Simulation summary

When Cu2C2N2SeS (P3m1) is calculated with HSE06+BSE, the reflectance at 589 nm is 17.42 % and the refractive index at 589 nm is 2.433.